Computed values

According to r2SCAN meta-GGA, orthorhombic InAg2F5 (space group #63) (biaxial ε∥ = -1%, (010) plane) (remark: doubtful) has a mh* (harmonic average over directions) of 3.522 mₑ.